Simulation summary

Task: estimate the r²SCAN result for CaSn2Se3 in Immm (+0.75% shear strain between [001] and [010]) (remark: doubtful).
Answer: n∞ (orientational average) 3.975

Q: What does GGA-PBEsol give for Y2SSe2 in Immm?
A: The n∞ (orientational average) is 2.719.

Task: estimate the GGA-PBEsol result for ordered Ge0.5Si0.5C in No. 115 (4 GPa).
Answer: n∞ (orientational average) 2.738

Q: What does GGA-PBEsol give for Cs1 Te2 Y1 in No. 160?
A: The n∞ (orientational average) is 2.619.